At the r2SCAN+SOC level, a (11$\bar{2}$0)-oriented N$_{4}$NbW$_{2}$Zr surface in P$\bar{6}$m2 (t$_{film}$ = 7.3 Å) shows a density of electronic states g(E) within roughly 0.2 eV on either side of the Fermi level of 0.489 states/eV per atom.